DFT results

At the optB88-vdW level, 1T-hafnium diselenide (space group P3̄m1, #164) (-1.6% biaxial strain in the (0001) plane) shows an energy relative to the unstrained cell of 6.192 meV/atom and a mean in-plane stress, positive in tension of -2.515 GPa.
According to PET-OMat-S (machine-learned potential), Co₇Ni (space group Pmm2, #25) (-1.5% biaxial strain in the (001) plane) has an energy relative to the unstrained cell of 5.014 meV/atom and a mean in-plane stress, positive in tension of -4.939 GPa.
At the PET-MAD-S 1.6 (machine-learned potential) level, BC8 tin (+2% uniaxial strain along [001], other dimensions held) shows an energy relative to the unstrained cell of 2.685 meV/atom and a uniaxial stress, positive in tension of 1.317 GPa.
At the PET-MAD-S 1.6 (machine-learned potential) level, Tl₃NbS₂Se₂ (space group Fmm2, #42) (-3.6% biaxial strain in the (001) plane) shows an energy relative to the unstrained cell of 12.37 meV/atom and a mean in-plane stress, positive in tension of -1.902 GPa.
According to GGA-PBE, ordered Zr₀.₂₅Ti₀.₇₅O₂ (space group C222, #21) (+2% uniaxial strain along [001]) has an energy relative to the unstrained cell of 2.242 meV/atom and a uniaxial stress, positive in tension of 2.967 GPa.
According to PET-OMAD-S (machine-learned potential), ordered W₀.₈₇₅Mo₀.₁₂₅ (space group P4̄m2, #115) (+0.8% uniaxial strain along [001]) has an energy relative to the unstrained cell of 1.413 meV/atom and a uniaxial stress, positive in tension of 3.484 GPa.
At the GGA-PBE level, a two-dimensional crystal of ordered WSe₁.₅S₀.₅ (-2% biaxial strain in its plane) shows an energy relative to the unstrained cell of 12.12 meV/atom and a mean in-plane stress, positive in tension of -3.255 N/m.
At the MACE-MPA-0 (machine-learned potential) level, Ba₃TaTi₂O₉ (space group P4/mmm, #123) (+1.5% uniaxial strain along [110]) shows an energy relative to the unstrained cell of 2.260 meV/atom and a uniaxial stress, positive in tension of 3.522 GPa.
According to MACE-MPA-0 (machine-learned potential), ZrAl (space group P4/mmm, #123) (+0.8% uniaxial strain along [001]) has an energy relative to the unstrained cell of 0.501 meV/atom and a uniaxial stress, positive in tension of 1.057 GPa.
At the PET-OMat-S (machine-learned potential) level, a two-dimensional crystal of hafnium ditelluride (HfTe₂) (+1% biaxial strain in its plane) shows an energy relative to the unstrained cell of 1.245 meV/atom and a mean in-plane stress, positive in tension of 0.436 N/m.
According to GGA-PBE, ordered GaAs₀.₅Sb₀.₅ (space group Pmc2₁, #26) (-2% uniaxial strain along [100]) has an energy relative to the unstrained cell of 3.105 meV/atom and a uniaxial stress, positive in tension of -1.820 GPa.
At the PET-OMat-S (machine-learned potential) level, ordered Ga₀.₅Al₀.₅N (space group P3m1, #156) (-1.5% biaxial strain in the (0001) plane) shows an energy relative to the unstrained cell of 6.956 meV/atom and a mean in-plane stress, positive in tension of -6.827 GPa.
According to GGA-PBEsol, ordered Ga₀.₂₅Al₀.₇₅As (space group Amm2, #38) (-1.5% uniaxial strain along [100]) has an energy relative to the unstrained cell of 1.797 meV/atom and a uniaxial stress, positive in tension of -1.682 GPa.
At the PET-OMAD-S (machine-learned potential) level, Au3Cu4 (space group Imm2) (+2% biaxial strain in the (001) plane, other dimensions held) shows an energy relative to the unstrained cell of 10.60 meV/atom and a mean in-plane stress, positive in tension of 5.816 GPa.
According to LDA, Cs₂SnBrClI₄ (space group I4mm, #107) (-1.5% biaxial strain in the (001) plane) has an energy relative to the unstrained cell of 1.958 meV/atom and a mean in-plane stress, positive in tension of -0.621 GPa.
At the r²SCAN level, SiO2 (space group I4/mmm) (+1.5% biaxial strain in the (001) plane) shows an energy relative to the unstrained cell of 4.185 meV/atom and a mean in-plane stress, positive in tension of 2.784 GPa.
According to GGA-PBE, ordered CoGe₀.₂₅Si₀.₇₅ (space group R3, #146) (+1.12% shear strain between [11-20] and [0001]) has an energy relative to the unstrained cell of 0.460 meV/atom and a shear stress of 1.129 GPa.
According to optB88-vdW, a two-dimensional crystal of VReS₄ (+4.5% uniaxial strain along a shortest lattice vector) has an energy relative to the unstrained cell of 20.32 meV/atom and a uniaxial stress, positive in tension of 4.814 N/m.
According to GGA-PBEsol, hexagonal-diamond germanium (+2.4% uniaxial strain along [11-20], other dimensions held) has an energy relative to the unstrained cell of 5.045 meV/atom and a uniaxial stress, positive in tension of 2.941 GPa.
At the LDA level, GeSi2O6 (space group C222) (+0.5% biaxial strain in the (001) plane) shows an energy relative to the unstrained cell of 0.184 meV/atom and a mean in-plane stress, positive in tension of 0.564 GPa.
According to PET-OMat-S (machine-learned potential), HgZnSeTe (space group P3m1, #156) (+3% biaxial strain in the (11-20) plane, other dimensions held) has an energy relative to the unstrained cell of 15.49 meV/atom and a mean in-plane stress, positive in tension of 2.563 GPa.
According to r²SCAN, B2 NiMn (+2% biaxial strain in the (001) plane) (remark: doubtful) has an energy relative to the unstrained cell of 4.736 meV/atom.
According to LDA, ordered HgSe₀.₅Te₀.₅ (space group R3m, #160) (+2% biaxial strain in the (10-10) plane) has an energy relative to the unstrained cell of 4.835 meV/atom and a mean in-plane stress, positive in tension of 1.288 GPa.
At the PW91 level, a sheet of GeSe (+1.6% biaxial strain in its plane) shows an energy relative to the unstrained cell of 2.945 meV/atom and a mean in-plane stress, positive in tension of 0.768 N/m.